We ran GGA-PBEsol on MgSc₂Al (No. 225) and found that its phonon-limited resistivity at 300 K is 23.4 μΩ cm.
We ran GGA-PBEsol on CdHfZn (I4mm) and found that its phonon-limited resistivity at 300 K is 15.7 μΩ cm.
When Ag4Si (Cmmm) is calculated with GGA-PBEsol, the phonon-limited resistivity at 300 K is 9.5 μΩ cm.
We ran GGA-PBEsol on Hf₄C₂SbP (No. 187) and found that its phonon-limited resistivity at 300 K is 55.2 μΩ cm.